rev-vdW-DF2 gives Sc-terminated ScSi(010) with one Sc atom in the surface plane replaced by Ga (unit-cell axes c < a < b) (remark: this method missed its lab check on pure metals; run without spin, though it may be magnetic) a substitution energy (Ga taken from gaseous GaH3 minus 3/2 H2, Sc returned to solid Sc) of 0.34 eV.
rev-vdW-DF2 gives Zr substituting for one Ti atom at a depth of 4.5 Å in Ti(0001) (remark: this method missed its lab check on pure metals; magnetic, but relaxed without spin) a substitution energy (Zr taken from solid Zr, Ti returned to solid Ti) of 0.19 eV.
RPBE on rescaled rev-vdW-DF2 geometries predicts that Rh substituting for one W atom at a depth of 3.1 Å in W(100) (remark: the same calculation in rev-vdW-DF2 missed its lab check on pure metals) has a substitution energy (Rh taken from solid Rh, W returned to solid W) of 0.93 eV and a segregation energy (from the like site 4.6 Å deep, negative if this site is favored) of 0.24 eV.
r²SCAN predicts that Bi substituted at the Ru position in non-crystalline Ru72B28 (average over sites) (remark: not checked against measurements; a learned potential made the glass) has a substitution energy (against bulk Bi and bulk Ru) of 2.17 eV.
r2SCAN+rVV10 on rescaled rev-vdW-DF2 geometries predicts that As_Ti in TiSi(210) (Si/Ti-terminated, site depth 3.1 Å) (b < c < a setting, As moves off the lattice site on relaxation) (remark: the same calculation in rev-vdW-DF2 missed its lab check on pure metals) has a substitution energy (As taken from gaseous AsH3 minus 3/2 H2, Ti returned to solid Ti) of 3.00 eV and a segregation energy (from the like site 5.1 Å deep, negative if this site is favored) of -0.66 eV.
BEEF-vdW on rescaled rev-vdW-DF2 geometries predicts that one arsenic atom incorporated on the zirconium sublattice of ZrSi2 at 4.3 Å below the silicon-terminated (021) face (unit-cell axes c < a < b) (remark: the same calculation in rev-vdW-DF2 missed its lab check on pure metals) has a substitution energy (As taken from gaseous AsH3 minus 3/2 H2, Zr returned to solid Zr) of 3.82 eV.
RPBE on rescaled rev-vdW-DF2 geometries gives a single Ta_Al defect 5.7 Å beneath the Al-terminated NiAl(100) surface (remark: the same calculation in rev-vdW-DF2 missed its lab check on pure metals; the clean slab may be magnetic) a substitution energy (Ta taken from solid Ta, Al returned to solid Al) of 1.42 eV.
rev-vdW-DF2 gives S in place of one Si atom 0.3 Å below the Si-terminated C49-TiSi2(021) surface (axes a < c < b, S relaxes off the site) (remark: this method missed its lab check on pure metals; the real surface would probably be partly covered by its own adatoms) a substitution energy (S taken from gaseous H2S minus H2, Si returned to solid Si) of -1.60 eV and a segregation energy (from the like site 5.1 Å deep, negative if this site is favored) of -1.91 eV.
RPBE on rescaled rev-vdW-DF2 geometries gives Nb substituting for one Al atom at a depth of 4.7 Å in Al(111) (remark: the same calculation in rev-vdW-DF2 missed its lab check on pure metals) a substitution energy (Nb taken from solid Nb, Al returned to solid Al) of -1.15 eV.
RPBE on rescaled rev-vdW-DF2 geometries gives I substituting for one Al atom in the top layer of Al/Ru-terminated RuAl(110) (I displaced from the lattice site after relaxation) (remark: the same calculation in rev-vdW-DF2 missed its lab check on pure metals) a substitution energy (I taken from gaseous HI minus ½ H2, Al returned to solid Al) of 0.81 eV and a segregation energy (from the like site 4.2 Å deep, negative if this site is favored) of -2.93 eV.
RPBE on rescaled rev-vdW-DF2 geometries predicts that Ir substituting for one Pt atom at a depth of 2.3 Å in Pt(111) (remark: the same calculation in rev-vdW-DF2 missed its lab check on pure metals) has a substitution energy (Ir taken from solid Ir, Pt returned to solid Pt) of 0.26 eV and a segregation energy (from the like site 4.6 Å deep, negative if this site is favored) of 0.04 eV.
BEEF-vdW on rescaled rev-vdW-DF2 geometries predicts that ε-TaN(10-11), N-terminated, with one top-plane N replaced by In (In displaced from the lattice site after relaxation) (remark: the same calculation in rev-vdW-DF2 missed its lab check on pure metals; metastable, as the impurity lies lower away from the site) has a substitution energy (In taken from gaseous InH3 minus 3/2 H2, N returned to gaseous NH3 minus 3/2 H2) of -0.34 eV.
PBEsol on r2SCAN geometries gives Y on Mo's site in amorphous Mo2C (mean over sites) (remark: not checked against measurements; a learned potential made the glass) a substitution energy (against bulk Y and bulk Mo) of 0.86 eV.
r2SCAN+rVV10 on rescaled rev-vdW-DF2 geometries predicts that Sb in place of one Ti atom 0.2 Å below the Si/Ti-terminated Ti5Si3(0001) surface (remark: the same calculation in rev-vdW-DF2 missed its lab check on pure metals; the slab may have a lower magnetic state; not fully relaxed) has a substitution energy (Sb taken from gaseous SbH3 minus 3/2 H2, Ti returned to solid Ti) of -1.20 eV and a segregation energy (from the like site 5.1 Å deep, negative if this site is favored) of -2.61 eV.
RPBE on rescaled rev-vdW-DF2 geometries gives one hydrogen atom incorporated on the tantalum sublattice of TaSi2 at 4.2 Å below the silicon-terminated (10-12) face (H off-centre in the vacancy, vacancy formation energy included) (remark: the same calculation in rev-vdW-DF2 missed its lab check on pure metals) a substitution energy (H taken from gaseous ½ H2, Ta returned to solid Ta) of 4.00 eV.
BEEF-vdW on rescaled rev-vdW-DF2 geometries predicts that Ni substituted for one Ti atom 4.2 Å below the TiN(100) surface (remark: the same calculation in rev-vdW-DF2 missed its lab check on pure metals) has a substitution energy (Ni taken from ferromagnetic solid Ni, Ti returned to solid Ti) of 4.29 eV.
r2SCAN+rVV10 on rescaled rev-vdW-DF2 geometries gives Rh in place of one Si atom 2.7 Å below the Si-terminated hexagonal MoSi2(10-11) surface (remark: the same calculation in rev-vdW-DF2 missed its lab check on pure metals) a substitution energy (Rh taken from solid Rh, Si returned to solid Si) of 0.97 eV and a segregation energy (from the like site 4.5 Å deep, negative if this site is favored) of -0.59 eV.
rev-vdW-DF2 gives Pd substituting for one Ru atom 2.3 Å beneath the stepped Ru(10-15) surface (remark: this method missed its lab check on pure metals) a substitution energy (Pd taken from solid Pd, Ru returned to solid Ru) of 0.68 eV and a segregation energy (from the like site 3.9 Å deep, negative if this site is favored) of 0.20 eV.
RPBE on r2SCAN geometries predicts that Nb substituted at the Cu position in non-crystalline Cu50Ta50 (average over sites) (remark: not checked against measurements; a learned potential made the glass; only 2 sites gave a value) has a substitution energy (against bulk Nb and bulk Cu) of 0.52 eV.
RPBE on rescaled rev-vdW-DF2 geometries gives Sc in place of one Al atom 1.1 Å below the Al-terminated Al3Ta(110) surface (remark: the same calculation in rev-vdW-DF2 missed its lab check on pure metals) a substitution energy (Sc taken from solid Sc, Al returned to solid Al) of 0.56 eV and a segregation energy (from the like site 4.0 Å deep, negative if this site is favored) of -0.15 eV.
rev-vdW-DF2 gives Nb substituting for one Ta atom at a depth of 4.6 Å in Ta(110) (remark: this method missed its lab check on pure metals) a substitution energy (Nb taken from solid Nb, Ta returned to solid Ta) of -0.01 eV.
r2SCAN+rVV10 on rescaled rev-vdW-DF2 geometries gives Pd in place of one Si atom in the top plane of the Si-terminated PtSi(011) surface (axes b < a < c) (remark: the same calculation in rev-vdW-DF2 missed its lab check on pure metals) a substitution energy (Pd taken from solid Pd, Si returned to solid Si) of 0.79 eV and a segregation energy (from the like site 5.1 Å deep, negative if this site is favored) of -0.17 eV.
PBEsol on r2SCAN geometries predicts that Ga substituted at the Ru position in non-crystalline Ru80P20 (average over sites) (remark: not checked against measurements; a learned potential made the glass) has a substitution energy (against bulk Ga and bulk Ru) of -0.65 eV.
BEEF-vdW on rescaled rev-vdW-DF2 geometries predicts that Sc substituting for one Mo atom 2.3 Å beneath the stepped Mo(321) surface (remark: the same calculation in rev-vdW-DF2 missed its lab check on pure metals) has a substitution energy (Sc taken from solid Sc, Mo returned to solid Mo) of -0.15 eV and a segregation energy (from the like site 4.0 Å deep, negative if this site is favored) of -0.01 eV.
rev-vdW-DF2 predicts that substitutional Zr at the W site 3.1 Å below the Si-terminated (112) surface of tetragonal WSi2 (remark: this method missed its lab check on pure metals) has a substitution energy (Zr taken from solid Zr, W returned to solid W) of -0.06 eV and a segregation energy (from the like site 5.1 Å deep, negative if this site is favored) of -0.34 eV.
rev-vdW-DF2 predicts that one zirconium atom incorporated on the niobium sublattice of NbSi2 at 1.2 Å below the silicon-terminated (10-12) face (remark: this method missed its lab check on pure metals) has a substitution energy (Zr taken from solid Zr, Nb returned to solid Nb) of -0.32 eV and a segregation energy (from the like site 4.1 Å deep, negative if this site is favored) of -0.45 eV.
RPBE on r2SCAN geometries gives Pt on Zr's site in amorphous Cu50Zr50 (mean over sites) (remark: not checked against measurements; a learned potential made the glass; only 1 site gave a value) a substitution energy (against bulk Pt and bulk Zr) of -1.08 eV.
r²SCAN gives Mg on Ti's site in amorphous Ti35Al15N50 (mean over sites) (remark: not checked against measurements; a learned potential made the glass) a substitution energy (against bulk Mg and bulk Ti) of 1.02 eV.
RPBE on rescaled rev-vdW-DF2 geometries predicts that a single Sc_Al defect 1.1 Å beneath the Al-terminated Al3Ti(110) surface (remark: the same calculation in rev-vdW-DF2 missed its lab check on pure metals) has a substitution energy (Sc taken from solid Sc, Al returned to solid Al) of 0.49 eV and a segregation energy (from the like site 4.0 Å deep, negative if this site is favored) of -0.11 eV.
RPBE on rescaled rev-vdW-DF2 geometries gives Ir in place of one Si atom 3.3 Å below the Ni/Si-terminated NiSi(010) surface (axes b < a < c) (remark: the same calculation in rev-vdW-DF2 missed its lab check on pure metals) a substitution energy (Ir taken from solid Ir, Si returned to solid Si) of 1.23 eV and a segregation energy (from the like site 5.0 Å deep, negative if this site is favored) of -0.96 eV.